DFT results

According to DFT-r2SCAN, an O atom (bonded to 2 Ga and 2 Zn; 3.76 Å from the defect) at an O vacancy (charge +2; the missing O was bonded to 2 In and 1 Ga; nearest metals In at 2.5 Å, In at 2.6 Å, Ga at 2.6 Å, Ga at 3.2 Å and Zn at 3.2 Å) in InGaZnO4 (amorphous, quench rate = 3 K/ps) (remark: not checked against measurements; a learned potential made the glass; without the cell's charged background, about 0.2 eV higher per unit of positive charge; with the core hole its sign may differ) has an initial-state O 1s binding-energy shift (relative to its element's mean in the defect-free film) of 1.03 eV and an initial-state O 1s binding-energy shift (relative to the same atom without the defect) of 0.10 eV.